1. Cs-Ba-Ir compound Cs2BaIr (Cmcm), (010)-oriented surface: r²SCAN+rVV10 vacuum work function 2.4 eV